{"formula": "HfSSe", "sg": "P3m1", "case": "freestanding sheet, 2-layer-thick film", "xc": "LDA", "computed min. direct gap [eV]": 1.415}
{"formula": "MnNa₂Cl₄ (010) surface", "sg": "Pbam", "case": "thickness t = 5.9 Å", "xc": "BLYP", "remark": "doubtful: it includes the strain energy of another functional's geometry", "surface formation energy [J m⁻²]": 0.23}
{"formula": "Ti", "sg": "Fm-3m", "case": "(111) surface, 19.0 Å film", "xc": "vdW-DF-cx", "electronic DOS in a window of about ±0.2 eV centered on the Fermi energy [states/eV per atom]": 1.828}
{"formula": "Cd2ZnS2Se", "sg": "Imm2", "xc": "PBEsol", "cell parameter a [Å]": 4.062, "lattice constant b [Å]": 12.13, "c-axis lattice parameter [Å]": 5.782, "theoretical density [g/cm^3]": 5.049, "mean nearest-neighbor separation [Å]": 2.407, "minimum nearest-neighbour distance [Å]": 2.318}
{"formula": "Sb₄SeTe₅", "sg": "C2/m", "case": "freestanding sheet, 2-layer-thick film", "xc": "r²SCAN+D3(BJ)", "cleavage energy [J m⁻²]": 0.33}
{"formula": "MoP₂", "sg": "P6₃/mmc", "case": "niobium on the molybdenum site (Nb_Mo), site fraction 1/8", "xc": "PBE", "substitutional energy [eV]": -0.20}
{"formula": "In₆P₅As", "sg": "C222", "case": "magnesium on the indium site (Mg_In) (next to 1 As and 3 P), site fraction 1/12", "xc": "r²SCAN+D3(BJ)-ATM", "substitutional energy [eV]": 0.28}
{"formula": "ZnCs₂Cl₄", "sg": "P2₁/m", "xc": "r2SCAN", "remark": "doubtful", "harmonic mean of the directional hole effective masses [m0]": 1.425}
{"formula": "GeSi₃", "sg": "P-6m2", "case": "phosphorus on the silicon site (P_Si) (site 3 of 3), 1.85% P doping", "xc": "LDA", "computed maximum gap around the Fermi energy [eV]": 0.231, "computed ε(lowest unoccupied) − ε(highest occupied) [eV]": 0.000}
{"formula": "SiGe₅N₈", "sg": "Pm", "case": "neutral nitrogen vacancy defect (v_N) (site 1 of 8), vs. pure elements, 28 atoms/cell", "xc": "PBEsol", "ΔEf [eV]": 3.55}
{"formula": "Ta₂Se₅", "sg": "C2/m", "xc": "PBE+D3(BJ)", "theoretical density [g/cm^3]": 8.354, "mean nearest-neighbor separation [Å]": 2.532, "lattice constant b [Å]": 3.482, "c-axis lattice parameter [Å]": 5.932, "∠(a, c) of the conventional cell [deg]": 109.6, "average distance between Se and its 2 nearest neighbours [Å]": 2.560}
{"formula": "Ga₂PAs", "sg": "Cm", "xc": "GFN1-xTB (tight binding)", "volume per atom [Å³/atom]": 23.2}
{"formula": "InBAsP", "sg": "Pmn21", "case": "(100) surface, 7.4 Å film", "xc": "PBEsol", "mean nearest-neighbor separation [Å]": 2.107, "geometric slab thickness excluding atomic radii [Å]": 6.304, "minimum nearest-neighbour distance [Å]": 1.887}
{"formula": "Al2PSb", "sg": "R3m", "case": "(11-20) surface, 16.6 Å film", "xc": "PBE", "surface formation energy [J m⁻²]": 0.50}
{"formula": "CdHg₂Te₃", "sg": "C2", "xc": "PBEsol", "remark": "doubtful", "CBM effective mass [m0]": 0.35}
{"formula": "ZrBaO₂", "sg": "R3m", "xc": "PBE", "cell parameter a [Å]": 3.738, "c-axis lattice parameter [Å]": 20.72, "theoretical density [g/cm^3]": 5.178, "mean nearest-neighbor separation [Å]": 2.181, "minimum nearest-neighbour distance [Å]": 1.979}
{"formula": "TaMoW₂N₄ (11-20) surface", "sg": "P3m1", "case": "thickness t = 5.8 Å", "xc": "PBE", "work function [eV]": 4.08}
{"formula": "In3Ga2Sb5", "sg": "C2", "case": "(100) surface, 20.1 Å film", "xc": "SevenNet-0+D3(BJ) (machine-learned potential)", "surface formation energy [J m⁻²]": 0.61}
{"formula": "Mg3P2", "sg": "P-3m1", "xc": "r2SCAN", "cell parameter a [Å]": 4.135, "c-axis lattice parameter [Å]": 6.528}
{"formula": "Bi₂S₃", "sg": "R-3m", "case": "freestanding sheet, 1-layer-thick film", "xc": "r²SCAN+rVV10", "computed bandgap energy [eV]": 1.41, "measured": "bulk Bi2S3 (Pnma): band gap 1.3 eV (direct)"}
{"formula": "Sn₃SiO₈", "sg": "P2/m", "xc": "BLYP", "remark": "doubtful: it includes the strain energy of another functional's geometry", "heat of formation [eV atom⁻¹]": -1.74}
{"formula": "NiCo (10-10) surface", "sg": "R-3m", "case": "thickness t = 4.9 Å", "xc": "PBEsol", "mean nearest-neighbor separation [Å]": 2.375, "geometric slab thickness excluding atomic radii [Å]": 4.065, "minimum nearest-neighbour distance [Å]": 2.350}
{"formula": "NbTiSr₂O₆", "sg": "I4/m", "case": "barium on the strontium site (Ba_Sr), site fraction 1/6", "xc": "SCAN", "electronic DOS in a window of about ±0.4 eV centered on the Fermi energy [states/eV per atom]": 0.217}
{"formula": "Al₄Ga₄P₇As", "sg": "P3m1", "case": "neutral aluminum vacancy defect (v_Al) (site 2 of 4), vs. pure elements, 48 atoms/cell", "xc": "PBEsol", "remark": "doubtful", "ΔEf [eV]": 4.89}
{"formula": "InAlGa₂S₆", "sg": "R3", "xc": "r2SCAN", "remark": "doubtful: it includes the strain energy of another functional's geometry", "mixing enthalpy with respect to R-3 GaAlS₃ and R-3 GaInS₃ [meV per atom]": 14.97}
{"formula": "Al₄Sr", "sg": "I4/mmm", "xc": "PBE", "electronic DOS in a window of about ±0.4 eV centered on the Fermi energy [states/eV per atom]": 0.290}
{"formula": "Al₆Ni₂IrRu₃", "sg": "P4mm", "case": "zinc on the nickel site (Zn_Ni) (site 2 of 2), site fraction 1/4", "xc": "PBEsol", "cell parameter a [Å]": 4.184, "c-axis lattice parameter [Å]": 8.911, "avg. dopant–NN distance (8 neighbors) [Å]": 2.649, "per-atom volume change ΔV/V0 [%]": 1.550}
{"formula": "Ge₂SiC", "sg": "P-4m2", "case": "antimony on the germanium site (Sb_Ge), site fraction 1/16", "xc": "r2SCAN", "substitutional energy [eV]": 1.22}
{"formula": "BeNaSb", "sg": "P6₃/mmc", "case": "aluminum on the beryllium site (Al_Be), -1.6% biaxial strain in the (0001) plane, 1/8 doping", "xc": "AM05", "remark": "doubtful", "total spin magnetic moment of the cell [Bohr magnetons]": 0.332, "largest on-site spin moment [Bohr magnetons]": 0.019}
{"formula": "C49 HfSi2", "sg": "Cmcm", "case": "neutral O interstitial, 30-atom cell", "xc": "WC", "electronic DOS in a window of about ±0.4 eV centered on the Fermi energy [states/eV per atom]": 0.249}
{"formula": "C11b MoSi₂ (001) surface", "case": "thickness t = 7.8 Å", "xc": "LDA", "remark": "doubtful: it includes the strain energy of another functional's geometry", "surface formation energy [J m⁻²]": 2.71}
{"formula": "Ga₄InP₃As₂ (11-20) surface", "sg": "R3m", "case": "thickness t = 4.0 Å", "xc": "rev-vdW-DF2", "computed min. direct gap [eV]": 1.885}